According to r2SCAN+rVV10, hexagonal Ti₂AlC(0001)/hexagonal hafnium(0001) has an ideal work of separation (W_sep) of 4.14 J m-2, a shortest interfacial contact distance of 2.81 Å and a ΔΦ (Ti₂AlC relative to Hf) of 0.19 eV.
At the r2SCAN+rVV10 level, rhombohedral PdCoO₂(0001)/cubic LaPt₂(111) shows an ideal work of separation (W_sep) of 4.71 J m-2, a shortest interfacial contact distance of 2.15 Å and a ΔΦ (PdCoO₂ relative to LaPt₂) of 4.46 eV.
At the r2SCAN+rVV10 level, tetragonal barium titanate (100)/cubic calcium sulfide (100) shows an ideal work of separation (W_sep) of 1.78 J m-2, a shortest interfacial contact distance of 2.43 Å and an interface dipole Δ of 0.35 eV.
According to r2SCAN+rVV10, I-42d AgAlS2(110) on I41/amd HfSiO4(101) has an ideal work of separation (W_sep) of 1.21 J m-2, a shortest interfacial contact distance of 1.83 Å and an interface dipole Δ of 1.92 eV.
According to r2SCAN+rVV10, orthorhombic barium metasilicate (001)/zinc-blende zinc telluride (110) has an ideal work of separation (W_sep) of 0.41 J m-2, a shortest interfacial contact distance of 1.95 Å and an interface dipole Δ of -1.63 eV.
At the r2SCAN+rVV10 level, rhombohedral aluminum fluoride (01-12)/cubic lutetium titanate (100) shows an ideal work of separation (W_sep) of 1.49 J m-2, a shortest interfacial contact distance of 1.76 Å and an interface dipole Δ of 1.57 eV.
According to r2SCAN+rVV10, tetragonal dizirconium silicide (101)/loellingite iron diarsenide (010) (remark: this method failed a lab check: work of separation) has an ideal work of separation (W_sep) of 3.00 J m-2.
At the r2SCAN+rVV10 level, tetragonal AlGaAs₂(100) [zincblende (110)]/cubic germanium telluride (100) shows an ideal work of separation (W_sep) of 0.58 J m-2, a shortest interfacial contact distance of 2.54 Å and an interface dipole Δ of 0.30 eV.
According to r2SCAN+rVV10, trigonal tellurium(10-10)/cubic cesium hexachloroplumbate(IV) (100) has an ideal work of separation (W_sep) of 0.13 J m-2, a shortest interfacial contact distance of 3.40 Å and an interface dipole Δ of 0.17 eV.
At the r2SCAN+rVV10 level, tetragonal pentamolybdenum trisilicide (110)/cubic ruthenium aluminide (110) shows an ideal work of separation (W_sep) of 4.61 J m-2, a shortest interfacial contact distance of 2.41 Å and a ΔΦ (Mo₅Si₃ relative to RuAl) of -0.28 eV.
According to r2SCAN+rVV10, perovskite neodymium gallate (001)/cubic magnesium sulfide (100) has an ideal work of separation (W_sep) of 0.95 J m-2, a shortest interfacial contact distance of 2.04 Å and an interface dipole Δ of -0.04 eV.
According to r2SCAN+rVV10, tetragonal magnesium silicon arsenide (100)/chalcopyrite magnesium germanium arsenide (100), fit 3 has an ideal work of adhesion of 2.58 J m-2, a shortest interfacial contact distance of 2.44 Å and an interface dipole Δ of 0.11 eV.